{"compound": "orthorhombic Al3BP3Sb", "space_group": "Amm2", "method": "r2SCAN meta-GGA", "CBM effective mass [m_e]": 0.36}
{"compound": "triclinic C11H15CuCl2N2O2", "space_group": "P1", "system": "at 1 GPa", "method": "mTASK", "remark": "doubtful", "CBM effective mass [m_e]": 6.26}
{"compound": "MgAg2ZrSe4", "space_group": "I-4", "method": "AM05", "CBM effective mass [m_e]": 0.77}
{"compound": "triclinic C6H22F4N2Sn", "space_group": "P-1", "method": "mBEEF", "CBM effective mass [m_e]": 0.85}